CCSD(T)//ωB97X-D3(BJ) predicts that the gas-phase dissociative electron attachment e⁻ + CH2I2 → CHI2⁻ + H (remark: not checked against measurements) has an E_th (thermochemical, 0 K) of 2.14 eV.
HSE06 on r2SCAN geometries predicts that P-doped Ge (Fd-3m, 3.4×10²⁰ cm⁻³, 0.781 at.% substitutional P) (neutral dopants arranged periodically, fixed undoped r2SCAN cell, without spin-orbit interaction, E_c evaluated at L) (remark: not checked against measurements) has a ΔE_V on doping (host-core aligned) of -0.035 eV, a spectral weight P_Km(k) of the valence band edge state of 99 %, a P character at the top of the valence band of 0.5 %, a host-core-aligned shift of the conduction band minimum (CBM) with doping of -0.072 eV, a spectral weight retained by the conduction band edge of 95 % and a P character at the bottom of the conduction band of 1.5 %.
harmonic transition-state theory on RPBE//rev-vdW-DF2 predicts that splitting of Si(CH3)3* into co-products Si(CH3)2* and CH3* on the (0001) face of ruthenium has a log10 of the forward rate coefficient in s⁻¹ at 200 °C of 10.3, a log10 of the forward rate coefficient in s⁻¹ at 300 °C of 10.7, a log10 of the forward rate coefficient in s⁻¹ at 400 °C of 11.0 and a log10 of the reverse rate constant in s⁻¹ at 300 °C, per site at unit coverages of 6.4.
harmonic transition-state theory on RPBE//rev-vdW-DF2 predicts that splitting of SiCl(CH3)2* into co-products SiClCH3* and CH3* on the (111) face of iridium has a log10 of the forward rate coefficient in s⁻¹ at 200 °C of 5.3, a log10 of the forward rate coefficient in s⁻¹ at 300 °C of 6.5, a log10 of the forward rate coefficient in s⁻¹ at 400 °C of 7.3 and a log10 of the reverse rate constant in s⁻¹ at 300 °C, per site at unit coverages of 3.7.
HISS gives O-vacancy defect in a-In-Ga-Zn-O of metal composition In:Ga:Zn = 1:1:4 (atomic) (site-averaged, E_F at the CBM, relative to ½O2) (remark: a learned potential made the glass; not checked against measurements) a formation energy in charge state +2 of 4.55 eV.
RPBE//rev-vdW-DF2 predicts that hcp MoH (remark: not checked against measurements) has a harmonic formation free energy at 200 °C relative to solid Mo and gaseous H2 at 1 bar of 0.208 eV per atom, a harmonic formation free energy at 300 °C relative to solid Mo and gaseous H2 at 1 bar of 0.241 eV per atom and a harmonic formation free energy at 400 °C relative to solid Mo and gaseous H2 at 1 bar of 0.273 eV per atom.
r²SCAN predicts that single hydrogen atom at an oxygen vacancy site in amorphous In-Ga-Zn oxide, cation ratio In:Ga:Zn = 3:1:1 (q = +1, H–Ga = 1.56 Å, H–In = 2.23 Å, nearest O at 2.56 Å from H) (remark: a learned potential made the glass; this method's wavenumbers just missed their lab check) has an ω_max of H (harmonic) of 1942 1/cm and a H Bader charge of -0.45 e.
r²SCAN predicts that cubic Cu (space group Fm-3m) (under (111)[-1-12] shear, all other stress components relaxed) (remark: past the first instability in r2SCAN) has a τ_true at shear strain γ = 14% of 7.07 GPa, a τ_true at shear strain γ = 17.5% of 8.60 GPa, a τ_true at shear strain γ = 21% of 9.68 GPa, a τ_true at shear strain γ = 24.5% of 10.2 GPa, a τ_true at shear strain γ = 28% of 10.3 GPa and a τ_true at shear strain γ = 31.5% of 10.0 GPa.
HSE06 predicts that V_O + H near the interface of a-HfO2 on a-InGa3Zn2O8 (5.8 Å deep in a-HfO2, measured from interface 1) (remark: one site in one model) has a net spin moment, q = +1 of 0.00 μ_B, a nearest-neighbor distance of the H atom, to Hf, charge state +1 of 2.029 Å and an IAO charge of the H atom, charge state +1 of -0.33 e.
transition-state theory on rev-vdW-DF2//r2SCAN+rVV10 gives the reaction O-H* + Ru(EtCp)2 → O-Ru(EtCp)* + EtCpH (Ru(EtCp)2 = bis(ethylcyclopentadienyl)ruthenium) at a full inhibitor layer of pivalic acid (bound by tBuCOOH + OH* → C5H9O2* + H2O; 2.8 per nm²) on OH-terminated amorphous SiO2 (4.1 OH nm⁻²) (in-plane cell area 1.45 nm², pressure of the gas 10 Pa) (remark: not checked against measurements; one patch of a glass that a learned potential made; the slab has a lower form; with estimated vibrations) a log10 of the net rate per site in s⁻¹ at 150 °C, ignoring competing reactions of -37.2, a log10 of the net rate per site in s⁻¹ at 250 °C, ignoring competing reactions of -30.8 and a log10 of the net rate per site in s⁻¹ at 350 °C, ignoring competing reactions of -26.3.
PBE0-D3(BJ) gives gaseous Ti(C5Me5)Cl3 an electric dipole moment of 5.83 D, an energy of the highest-lying occupied molecular orbital of -7.15 eV, a theoretical E_gap (HOMO-LUMO) of 4.72 eV, a ZPVE of 598.2 kJ/mol, an absolute entropy at 298 K (standard state) of 573 J/(mol K) and a harmonic frequency of the mode with the highest IR intensity of 439 1/cm.
transition-state theory on r2SCAN+rVV10 gives the reaction Si-H + CH3OH → Si-OCH3 + H2 of one molecule with one Si-H bond in hydrogenated amorphous silicon nitride (SiN:H) with 20% H (modelled as Si44N62H26) (at one 1.48 Å bond picked for a low transition state, with the attacked Si bonded to 1 H and 3 N, and the leaving H to 1 Si) (remark: not checked against measurements; the glass is a bond-switching model; no tunnelling or back reaction) a log₁₀(k_0/s⁻¹) at 25 °C, with the zero-point term absorbed into the prefactor k_0 of 13.4, a log10 of the rate constant in s⁻¹ from the pre-reaction complex at 400 °C of 1.0, a log10(r/s⁻¹) for the per-bond rate r at 400 °C and an equilibrium gas pressure of 1 bar of 0.0, a log₁₀(k_0/s⁻¹) at 400 °C, with the zero-point term absorbed into the prefactor k_0 of 12.3, a log10 of the rate constant in s⁻¹ from the pre-reaction complex at 900 °C of 5.5 and a log10(r/s⁻¹) for the per-bond rate r at 900 °C and an equilibrium gas pressure of 1 bar of 2.3.
HSE06-D3(BJ)//r2SCAN+rVV10 gives the etch reaction SrF2(s) + H(Me2amd)(g) → SrF(Me2amd)(g) + HF(g) (Me2amd = N,N'-dimethylacetamidinate) of bulk crystalline SrF2 (space group Fm-3m) (remark: only r2SCAN+rVV10 has a lab check's verdict) an energy change of the overall reaction per etched atom of 4.91 eV.
r²SCAN gives Hf-site Sn in monoclinic HfO2 (charge state -2) (remark: such values missed their lab check, which had only other elements) an initial-state shift in Hf 4f core-electron binding energy (ΔCEBE) from its perfect-crystal value, for a single atom 3.3 Å from the defect center of -0.47 eV, an initial-state shift in Hf 4f core-electron binding energy (ΔCEBE) from its perfect-crystal value, for a single atom 3.4 Å from the defect center of -0.49 eV, a hafnium 4f initial-state chemical shift in binding energy, referenced to the perfect lattice and averaged over the 2 atoms in the lower-valued of 2 distinct sets lying 3.5 Å from the centre of the defect of -0.47 eV, an initial-state ΔE_B(Hf 4f) w.r.t. perfect crystal (avg. of 2 atoms at r = 3.5 Å from defect center, higher-valued of 2 site types at this r) of -0.40 eV and an initial-state shift in Hf 4f core-electron binding energy (ΔCEBE) from its perfect-crystal value, for a single atom 3.6 Å from the defect center of -0.45 eV.
optB88-vdW//rev-vdW-DF2 gives CNH(ads) → CN(ads) + H(ads) on IrAl(110) with mixed Al/Ir termination (remark: the same calculation in rev-vdW-DF2 missed its lab check) an E_TS − E_IS, with the adsorbed reactant as initial state of 0.98 eV.
r2SCAN+rVV10 gives bis(ethylcyclopentadienyl)ruthenium adsorbed on a full inhibitor layer of 1-hexyne (bound by BuCCH → C6H9* + ½ H2; 5.6 per nm²), less one molecule per cell, on bare TiN(100) (1.78 nm² cell) (remark: its electronic state is in doubt) a nearest-neighbor distance from the molecule's C to inhibitor H of 2.75 Å, a z-position of the precursor Ru relative to the top heavy atom of the undisturbed layer of 2.0 Å and a Q_Bader(adsorbate) of 0.02 e.
HSE06 on r2SCAN+rVV10 geometries predicts that wurtzite AlN with Lu on 41.7% of the cation sites (stress-free, one quasi-random Al28Lu20N48 cell, uniform polarization reversal through the layered hexagonal structure) has a theoretical VBM–CBM gap (at the transition state) of 2.53 eV.
B2GP-PLYP-D3(BJ)//ωB97X-D3(BJ) gives gaseous RhH2F⁺ (quartet, rearranged, cation of: fluorodihydridorhodium) (remark: a ground state's spin is unsure) an electronic energy of the S = 1/2 state relative to the S = 3/2 state of 0.16 eV.
HSE06 on r2SCAN+rVV10 geometries predicts that monoclinic (P21/c) HfO2 with Ce on 3.12% of the cation sites (stress-free, one quasi-random Hf31CeO64 cell) (remark: not checked against measurements) has a highest occupied energy level vs. that of the polar Pca2_1 polymorph, aligned on the anions of 0.03 eV and a CBM relative to the polar Pca21 phase's CBM, anion-aligned of 0.07 eV.
r2SCAN + T-matrix and Boltzmann transport predicts that substitutional Zn in diamond cubic Si (charge state -2, free-carrier scattering neglected) (remark: this method missed its lab check on dopants that give free carriers) has a phononic thermal conductivity at 300 K with 1 × 10¹⁷ defects per cubic centimeter of 164 W/(m K), a lattice component of the thermal conductivity at 300 K with 1 × 10¹⁸ defects per cm³ of 161 W/(m K), a κ_L at 300 K with 1 × 10¹⁹ defects/cm³ of 141 W/(m K), a k_ph (300 K, defect conc. 1e20 cm⁻³) of 89.3 W/(m K) and a lattice thermal conductivity at 300 K for a defect concentration of 1 × 10²¹ cm⁻³ of 37.7 W/(m K).
HSE06 ΔSCF on r2SCAN+rVV10 geometries gives a surface N atom (bonded to 2 H and Al, and to Hf of the adsorbate; donating 2 H bonds to N; level with the adsorbate-free surface's top heavy atom) beside the adsorbed product of the step N-H* + N-Hf(NH2)3* → (N)2Hf(NH2)2* + NH3 (earlier: HfCl4 binds at N-H and loses Cl as HCl, then NH3 replaces the grafted group's Cl with NH2, releasing HCl (three times)) on AlN(10-10), with one NH2 on each top Al and one H on each top N (coverage 1.08 per nm²) (remark: its lab check passed, but had no case like this; the product may have lower forms) a N 1s BE (vs. E_vac of the adsorbate-free surface, one-point calibration to experiment) of 402.41 eV and a N 1s binding energy shift relative to the substrate peak of 1.47 eV.
rev-vdW-DF2 gives adsorbed SiOC(CH3)(CHC(CH3)(O)) on Rh(211) (remark: this method missed its lab check) a formation energy relative to CH4(g), H2O(g), SiH4(g) and H2(g) of 0.82 eV.
transition-state theory on optB88-vdW//r2SCAN+rVV10 gives trimethylindium adsorbed on a full inhibitor layer of butanethiol (bound by BuSH → C4H9S* + ½ H2; 5.9 per nm²) on clean molybdenum (110) surface (in-plane cell area 1.54 nm², pressure of the gas 10 Pa) (remark: not checked against measurements; with estimated vibrations) a common logarithm of the fraction of sites occupied by the intact molecule at equilibrium at 250 °C, disregarding reactions of -7.9.
RPBE on r2SCAN+rVV10 geometries gives one Cu atom on free-standing monolayer 1H-MoS2 with Nb in place of one Mo (remark: the same calculation in r2SCAN+rVV10 missed its lab check) an E_ads at the most favorable site, referenced to the isolated atom, positive for binding of 2.47 eV, a transition-state energy for penetration relative to the free atom of 2.62 eV, a relative energy of the deepest site (zero: adatom on pristine sheet) of -1.69 eV and an E_TS for penetration vs. adatom on the pristine sheet of 3.39 eV.